First-principles data

| crystal | symmetry | case | theory | remark | result |
|---|---|---|---|---|---|
| GaN | - | Zn replacing Ga adjacent to Mn replacing Ga, charge +1, spin 1, about Cs symmetry, nucleus: Ga with 4 N at 1.92 to 2.02 Å, 3.19 Å from the atom with the most spin, mean of 2 alike | HSE06 | the isotropic part lacks core polarization | principal ⁶⁹Ga hyperfine value (smallest in size) 26.9 MHz; principal ⁶⁹Ga hyperfine value (middle in size) 27.1 MHz; principal ⁶⁹Ga hyperfine value (largest in size) 32.9 MHz |
| cubic Sc2O3 | Ia-3 | N on O's site next to N on O's site, in its lowest form at each charge | HSE06 | not checked against measurements | relaxation volume (charge +1, Fermi level at the valence band top) 3.0 Å³; relaxation volume (charge +1, Fermi level at the conduction band bottom) 4.3 Å³ |
| 4H-SiC(000-1), with one H on each top C atom, after adsorbing 4.1 H per nm² | - | 0.98 nm² cell | r2SCAN+rVV10 | a rebuilt layer, which a real surface needn't reach; on the hexagonally stacked one of this polytype's two terraces | mean Bader charge before the modification (surface Si bonded to 1 H of the added atoms) 2.91 e; mean Bader charge after the modification (surface Si bonded to 1 H of the added atoms) 2.85 e; mean length of the intact back bonds to C before the modification (surface Si bonded to 1 H of the added atoms) 1.873 Å; mean length of the intact back bonds to C after the modification (surface Si bonded to 1 H of the added atoms) 1.897 Å |
| initially bare Cu(111), then modified (added H: 9.1 per nm²) | - | recoil ejection of H from the surface, kick along the outward normal to the H atom, which has 3 H-Cu bonds to the surface and is outermost, 0.66 nm² cell at 0 K | r2SCAN | - | mean length of its H-Cu bonds to the surface (before the kick) 1.73 Å; Bader charge of the kicked H (before the kick) -0.26 e; mean Bader charge of the Cu bonded to it (before the kick) 0.17 e |